{"compound": "Al4SnO8", "space_group": "C2/m", "system": "-1.5% biaxial strain in the (001) plane", "method": "rigid-ion Morse (force field)", "strain energy E_s [meV atom⁻¹]": 5.421, "avg. in-plane stress (+ = tension) [GPa]": -5.687}